Computed values

In12RuV3O28 (space group Imm2), element: Ru by r2SCAN -> field gradient Vzz at Ru -9.01 10²¹ V/m², asymmetry η of the gradient at Ru 0.20, quadrupole coupling of ¹⁰¹Ru 100.24 MHz, frequency of ¹⁰¹Ru's highest NQR line 29.83 MHz